Simulation summary

Calculations on an isolated As solute atom in C54 TiSi2 (Fddd) with DFT (r2SCAN) (remark: it replaces Si) yield a ΔH_sol at saturation of 0.45 eV and a relaxation volume ΔV_rel of 2.2 Å³ per solute atom. Calculations on the (010) surface of (NH4)2VOF4 (Pna21) (ending in H over H (out of NH2), NH (out of NH2) and F, from the bulk band edges) with r²SCAN+U+rVV10 yield a conduction band minimum below the vacuum level of 2.11 eV.